First-principles data

crystal, symmetry, system, functional, average strain perpendicular to the loading direction [%]
AlGa4InN6, P3m1, -3% [0001] uniaxial strain, PBEsol, 0.720
Ba2YTaO6, P4/mmm, -2% uniaxial strain along [110], PBEsol, 0.393
indium bismuthide, P4/nmm, +1.2% [001] uniaxial strain, PBE, -0.336
AgCu2Ni, I-4m2, +2.4% [110] uniaxial strain, r2SCAN, -0.866